Crystal & Space group & System & Functional & Remark & Result \\
\hline
monoclinic BaCuSiTe3 & #7 & - & r²SCAN & - & net magnetization 0.00 μB/atom \\
monoclinic Cu2GaAlSe2S2 & #5 & - & r²SCAN & - & theoretical density 4.62 g/cm³; energy above the convex hull of competing phases 30 meV/atom; atomisation energy per atom 3.89 eV atom⁻¹ \\
RhAs2 & P21/c & start: r²SCAN, carriers: electrons & G0W0@r2SCAN & - & me* (G0W0, lightest direction) 0.60 m₀; G₀W₀ conduction-band effective mass in the heavy-mass direction 0.79 m₀; electron DOS effective mass (G0W0) 0.89 m₀; assured DOS mass md* for electrons from G₀W₀ 0.51 m₀; electron complexity factor (G0W0) 1.5; assured G₀W₀ conduction-band complexity factor 1.2 \\
rhombohedral Y4NiS3 & #166 & (0001) surface, without spin polarization & DFT-LDA & - & surface energy 1.36 J/m² \\
3R-niobium diselenide & - & - & r²SCAN & - & root-mean-square Fermi speed ⟨v_F²⟩^(1/2) 2.66 10⁵ m/s; plasma energy along the a direction 3.32 eV; plasma frequency along the b axis 3.32 eV; plasma frequency ωp along c 0.98 eV; r2SCAN Drude plasma frequency averaged in the layer plane 3.32 eV \\
monoclinic Bi5Ir2O12 & #12 & - & r2SCAN+rVV10 & - & theoretical density 9.89 g/cm³; energy above the convex hull of competing phases 52 meV/atom; atomisation energy per atom 4.41 eV atom⁻¹; DOS at the Fermi level 0.23 per eV per atom \\
hexagonal lanthanum indate & #185 & - & r²SCAN & - & G-modulus 53 GPa; tensile modulus 142 GPa \\
tetragonal V2Ni & #136 & - & r²SCAN & the magnetic order is undecided & largest local moment 0.30 μ_B; saturation magnetic polarisation Js 0.11 T; magnitude of the spin polarization at the Fermi level 2 % \\
orthorhombic Y2Pt3Ge5 & #36 & - & r²SCAN & - & theoretical density 10.21 g/cm³; energy above the convex hull of competing phases 41 meV/atom; atomisation energy per atom 5.27 eV atom⁻¹; DOS at the Fermi level 0.27 per eV per atom \\
rhombohedral YBi3O6 & #148 & (10-11) surface & r²SCAN & - & surface energy 0.45 J/m² \\
LiAgO & I4/mmm & temperature: 300 & Boltzmann equation in the hybrid HSE06 & - & orientationally averaged κph at T = 300 K from the BTE with HSE06 force constants 4.45 W/mK; lowest directional lattice thermal conductivity at 300 K from the Boltzmann transport equation with HSE06 4.05 W/mK; highest-to-lowest directional ratio of lattice thermal conductivity κl at 300 K obtained by solving the BTE with HSE06 1.30; HSE06-BTE average phonon linewidth normalized by frequency at 300 K 4.62 %; coherence (tunnelling) conductivity normalised to total κL at 300 K (HSE06 + BTE) 6.21 % \\
tetragonal Ba3In2O5Cl2 & #139 & - & r2SCAN+rVV10 & - & theoretical density 5.88 g/cm³; energy above the convex hull of competing phases -8 meV/atom; atomisation energy per atom 5.00 eV atom⁻¹ \\
SrGeF6 & R-3 & - & r2SCAN+rVV10 & - & theoretical band gap Eg 7.30 eV \\
tetragonal ordered Hf0.25Zr0.75O2 & #121 & (0 0 1) surface & r²SCAN & - & surface energy 1.42 J/m² \\
orthorhombic MnCoGe & - & - & r2SCAN+DMFT at 600 K with a fixed double counting & - & relative resistivity variation (assumed scattering rate 1/τ → 0.1/τ) 0.00 %; paramagnetic PF (DMFT, 600 K) 2.1 μW/(cm K²); electronic thermal conductivity κe in the paramagnetic state at 600 K from DMFT 6.5 W/mK \\
monoclinic Lu2Zr2O7 & #12 & - & PBE0, of the electrons alone, at long wavelengths & - & double refraction 0.058; refr. index 1.835 \\
tetragonal Tl2MgCl4 & #139 & - & HSE & - & theoretical band gap Eg 4.81 eV \\
double perovskite LiLa2NbO6 & - & - & HSE & without LO-TO splitting & highest-frequency Γ mode without LO–TO splitting 732 cm-1 \\
andalusite (Al2SiO5) & - & (1 1 0) surface & r²SCAN & - & surface energy 0.82 J/m² \\
tetragonal CuGa2AsTe2 & #119 & - & a fit to the RPA's screening (on r2SCAN's bands) & - & inverse screening radius 1.18 Å⁻¹ \\
orthorhombic Hg3Te2Se & #44 & - & r2SCAN+rVV10 & - & theoretical density 7.91 g/cm³; energy above the convex hull of competing phases 14 meV/atom; atomisation energy per atom 1.83 eV atom⁻¹; DOS at the Fermi level 0.01 per eV per atom \\
monoclinic RbNa2YI6 & #5 & - & r2SCAN+rVV10 & - & atomic volume 40.8 A^3/atom \\
AgZn2GaS4 & I-4 & - & r2SCAN+rVV10 & - & B0 78 GPa \\
orthorhombic Sc2Zn3 & #63 & - & r²SCAN & - & B0 82 GPa \\
KCaSiO3(OH) & P21 & - & r2SCANh & - & clamped-ion dielectric permittivity ε(∞) 2.61; frequency of the lowest-lying optic mode at the zone centre 93 cm-1; ω_max(Γ) with LO–TO splitting 2863 cm-1 \\
orthorhombic SrNiSn & #62 & start: r²SCAN & G0W0@r2SCAN & - & G0W0 electron lifetime at 2 eV 8.4 fs; mean free path for inelastic scattering of 2 eV electrons at the G0W0 level 2.2 nm; quasihole lifetime at 2 eV from one-shot GW 2.2 fs; inelastic scattering length of holes at 2 eV in the G0W0 approximation 0.2 nm; mean free path for inelastic scattering of 5 eV electrons at the G0W0 level 0.78 nm \\
monoclinic Li4MnGeO6 & #5 & - & r2SCAN+U & - & G-modulus 90 GPa; tensile modulus 217 GPa \\
orthorhombic Sr2La2O5 & #64 & temperature: 300 & Boltzmann equation in the hybrid HSE06 & - & orientationally averaged κph at T = 300 K from the BTE with HSE06 force constants 1.94 W/mK; lowest directional lattice thermal conductivity at 300 K from the Boltzmann transport equation with HSE06 1.68 W/mK; highest-to-lowest directional ratio of lattice thermal conductivity κl at 300 K obtained by solving the BTE with HSE06 1.24; HSE06-BTE average phonon linewidth normalized by frequency at 300 K 5.40 %; coherence (tunnelling) conductivity normalised to total κL at 300 K (HSE06 + BTE) 29.06 % \\
orthorhombic Mg2InPN4 & #31 & temperature: 300 & HSE & - & maximum directional lattice thermal conductivity κ_lat at T = 300 K (BTE with HSE06 force constants) 34.54 W/mK; orientation-averaged phonon thermal conductivity at 300 K excluding phonon-isotope scattering (BTE with the HSE06 hybrid functional) 31.63 W/mK; τ_4ph⁻¹/τ_tot⁻¹ for heat-carrying phonons at T = 300 K (HSE06, Boltzmann equation) 2.2 %; MFP below which phonons contribute 50% of κ_lat at 300 K (HSE06, BTE) 348.7 nm; lattice thermal conductivity along the a axis at 300 K from the Boltzmann transport equation with HSE06 34.54 W/mK; κL along b at 300 K (BTE, HSE06) 25.86 W/mK \\
hexagonal Pt2Te & #194 & - & r2SCAN+rVV10 & - & E_form -0.18 eV atom⁻¹ \\
rhombohedral LAO & #167 & - & DD-RSH-CAM with spin-orbit coupling & - & theoretical smallest vertical gap relative to the band gap Eg, both from DD-RSH-CAM 0.01 eV \\
rhombohedral Ba2SrTeO6 & #148 & wavelength: 172 & HSE & - & 172 nm refractive index calculated with the HSE06 hybrid functional 2.40; double refraction at 172 nm calculated from HSE06 hybrid-functional bands 0.087 \\